Computed values

compound  system  theory  remark  ground-state QTAIM charge of W [e]  Bader charge on W in the core-hole state, including the charge of the hole [e]
clean W(110) surface  surface W atom (bonded to 10 W, and to S of the adsorbate; level with the adsorbate-free surface's top heavy atom) beside intact adsorbed thiophene, coverage 0.88 × 10¹⁴ cm⁻²  r2SCAN on r2SCAN+rVV10 geometries  at best metastable, as a reacted form is lower  0.15  -0.44